Computed values

Calculations on alpha-Ti (P6₃/mmc) with GGA-PBEsol yield an average DOS within approximately ±0.2 eV of the Fermi level of 1.058 states/eV per atom. With GGA-PBE, we obtain for the (111) surface of L12 Ni3Fe (Pm-3m) (6.1 Å film) an average DOS within approximately ±0.2 eV of the Fermi level of 0.949 states/eV per atom, a spin polarisation in the vicinity of the Fermi level of -65.98 % and a highest spin moment of any atom of 2.997 μB. Calculations on tetragonal LaC₂ with DFT-LDA yield an average DOS within approximately ±0.2 eV of the Fermi level of 0.298 states/eV per atom and a ⟨vF⟩ of 8.551 10⁵ m/s. Calculations on the (010) surface of NbW (Cmmm) (20.5 Å film) with PBEsol+SOC yield an average DOS within approximately ±0.2 eV of the Fermi level of 0.735 states/eV per atom. Calculations on auricupride (AuCu₃) with r²SCAN yield an average DOS within approximately ±0.2 eV of the Fermi level of 0.289 states/eV per atom and a ⟨vF⟩ of 9.000 10⁵ m/s. With r²SCAN, we obtain for the (001) beta-Co surface (13.9-Å-thick slab) an average DOS within approximately ±0.2 eV of the Fermi level of 0.670 states/eV per atom, a spin polarisation in the vicinity of the Fermi level of -61.85 % and a highest spin moment of any atom of 2.010 μB. With r²SCAN, we obtain for Si₄C (I4̄m2) an average DOS within approximately ±0.2 eV of the Fermi level of 0.076 states/eV per atom. Calculations on the (112̄0) VMoN₂ surface (P6₃/mmc) (4.2-Å-thick slab) with r²SCAN yield an average DOS within approximately ±0.2 eV of the Fermi level of 0.733 states/eV per atom.